okayamalite (Ca<sub>2</sub>B<sub>2</sub>SiO<sub>7</sub>) | GW (G0W0 from r2SCAN) | computed band gap 8.52 eV
Mg<sub>2</sub>Zn<sub>3</sub>S<sub>4</sub>Se (Imm2, orthorhombic), (100) surface, 7.8 Å thick | HSE06 hybrid DFT | computed band gap 3.52 eV
Sr<sub>2</sub>HgGe (Fm-3m, cubic), (110) surface, 5.5 Å thick | r2SCAN meta-GGA (remark: doubtful: the gap is so narrow that the bands may be crossed or inverted) | computed band gap 0.06 eV
Mg<sub>3</sub>Ir<sub>2</sub>PdIn<sub>3</sub> (P-62m, hexagonal), (10-10) surface, 6.6 Å thick | HSE06 hybrid DFT | computed band gap 0.00 eV
LaZnAs<sub>2</sub> (P4/nmm, tetragonal), (100) surface, 4.1 Å thick | HSE06 hybrid DFT | computed band gap 0.00 eV
CeNiZn (P-62m, hexagonal) | r2SCAN meta-GGA | computed band gap 0.00 eV
ScPtIn<sub>2</sub> (I4/mmm, tetragonal) | HSE06 hybrid DFT | computed band gap 0.00 eV
CaNiPd<sub>3</sub>Ga<sub>6</sub> (P-6m2, hexagonal) | HSE06 hybrid DFT | computed band gap 0.00 eV
WRu<sub>12</sub> (Im-3, cubic), (001) surface, 10.7 Å thick | HSE06 hybrid DFT | computed band gap 0.00 eV
CaPdAg (Imma, orthorhombic) | GAM | computed band gap 0.00 eV
Y<sub>3</sub>PdIn<sub>5</sub> (P-62m, hexagonal) | PBEsol+U | computed band gap 0.00 eV
Sr<sub>2</sub>SbSnP (P2<sub>1</sub>/m, monoclinic), (010) surface, 4.4 Å thick | HSE06 hybrid DFT | computed band gap 1.10 eV
Rb<sub>2</sub>CuAuCl<sub>2</sub>Br<sub>4</sub> (I4/mmm, tetragonal) | HSE06 hybrid DFT (remark: doubtful: two programs disagree under PBEsol) | computed band gap 1.21 eV
potassium tetrachloroaurate (P2<sub>1</sub>/c, monoclinic), (001) surface, 6.0 Å thick | HSE06 hybrid DFT | computed band gap 3.13 eV
Sr2AlO4 (I4/mmm), (001) surface, 12.4 Å film | HSE06 hybrid DFT | computed band gap 0.00 eV
TiNbAlN (P-6m2, hexagonal), (11-20) surface, 7.5 Å thick | HSE06 hybrid DFT | computed band gap 0.00 eV
Pb<sub>2</sub>Sn<sub>2</sub>S<sub>3</sub>Te (Amm2, orthorhombic) | DFT-LDA (remark: doubtful: the gap is so narrow that the bands may be crossed or inverted) | computed band gap 0.14 eV
ZrS<sub>2</sub>Br<sub>2</sub> (C2/m, monoclinic), 2D sheet, number of layers: 1 | r2SCAN+D3(BJ) | computed band gap 1.89 eV
GaAlAsSb (Pmm2, orthorhombic), (100) surface, 14.6 Å thick | WC | computed band gap 0.49 eV
Ti<sub>4</sub>Ru<sub>5</sub>Ga (P4/mmm, tetragonal), (110) surface, 6.5 Å thick | HSE06 hybrid DFT | computed band gap 0.00 eV
FeCoSb<sub>4</sub> (P2/m, monoclinic), (110) surface, 8.4 Å thick | HSE06 hybrid DFT | computed band gap 0.00 eV
TiNb<sub>2</sub>Mo<sub>3</sub> (Amm2, orthorhombic), (110) surface, 7.8 Å thick | HSE06 hybrid DFT | computed band gap 0.00 eV
MgHf<sub>2</sub>Pt<sub>4</sub>Zn (R-3m, rhombohedral), (10-10) surface, 3.9 Å thick | HISS | computed band gap 0.00 eV
Sr<sub>2</sub>Sb<sub>2</sub>Te (I4/mmm, tetragonal), (100) surface, 8.6 Å thick | HSE06 hybrid DFT | computed band gap 0.90 eV
Ag<sub>3</sub>In (P6<sub>3</sub>/mmc, hexagonal), (10-10) surface, 10.2 Å thick | HSE06 hybrid DFT | computed band gap 0.00 eV
Nb<sub>5</sub>Pd<sub>2</sub> (I4/mmm, tetragonal), (100) surface, 4.9 Å thick | rev-vdW-DF2 | computed band gap 0.00 eV
Ba<sub>2</sub>Cu<sub>4</sub>Zn<sub>5</sub> (C2/m, monoclinic), (100) surface, 5.1 Å thick | DFT (PBEsol) | computed band gap 0.00 eV
K<sub>2</sub>Ni<sub>3</sub>Se<sub>4</sub> (Fddd, orthorhombic), (010) surface, 10.4 Å thick | vdW-DF2 | computed band gap 0.00 eV
La<sub>5</sub>Cu<sub>4</sub>Zn (P4/mmm, tetragonal) | r2SCAN+rVV10 | computed band gap 0.00 eV
Ta<sub>3</sub>W<sub>2</sub>Mo<sub>3</sub> (Immm, orthorhombic) | HSEsol | computed band gap 0.00 eV
MgLa<sub>3</sub>Ce<sub>3</sub>Sn (P-4m2, tetragonal) | HSE06 hybrid DFT | computed band gap 0.00 eV
Pd<sub>2</sub>ZnIn<sub>2</sub> (P4/mbm, tetragonal), (100) surface, 10.3 Å thick | DFT (PBEsol) | computed band gap 0.00 eV